Calculated properties

| compound | system | method | remark | result |
|---|---|---|---|---|
| Si(100)-(2×1), with one F on each dimer atom | etch step (*Si)2SiF2 + Cl2(g) → (*Si)SiClF2 + *SiCl (Cl2 breaking the Si-Si back bond; once the site has reacted with 1 F2), 1.18 nm² cell | HSE06-D3(BJ)//r2SCAN+rVV10 | its k-points omit Γ, so the gap may be too wide; the molecule's second half may instead land elsewhere or escape | theoretical band gap of the thin slab with adsorbed products, including surface states 2.06 eV |
| β-phase Si<sub>3</sub>N<sub>4</sub> (0001) surface functionalized with NH<sub>2</sub> at 6.0 groups/nm² and NH at 6.0 groups/nm² | etch step (*N)2(*NH)SiCl + HCl(g) + H2O(g) → (*N)(*NH)SiCl2 + *NH + H2O(g) (HCl breaking the Si-N back bond (to *N), with H2O as the proton's relay), in-plane cell area of 1.50 nm² | HSE06-D3(BJ)//r2SCAN+rVV10 | - | theoretical band gap of the thin slab before the reaction step, including surface states 4.36 eV; slab HOMO energy vs. vacuum before the reaction step -5.13 eV; energy of the lowest unoccupied state of the initial slab, referenced to vacuum -0.77 eV; theoretical E<sub>g</sub> (thin slab with surface states, after the step, any gaseous product desorbed) 4.58 eV; E<sub>HOMO</sub> − E<sub>vac</sub> of the slab (after the step, any gaseous product desorbed) -5.48 eV; lowest unoccupied orbital energy ε<sub>LUMO</sub> of the slab relative to E<sub>vac</sub> (post-step, any volatile product removed) -0.91 eV |
| Ge(110) with a monolayer of H (one on each outermost Ge atom) | etch step (*Ge)(*GeH)2Ge(OH) + H2O(g) → (*GeH)2Ge(OH)2 + *GeH (H2O breaking the Ge-Ge back bond), in-plane cell area of 1.36 nm² | r2SCAN+rVV10 | its k-points omit Γ, so the gap may be too wide; the saddle covers only part of the step | theoretical HOMO–LUMO gap of the thin slab at the transition state, including surface states 1.94 eV |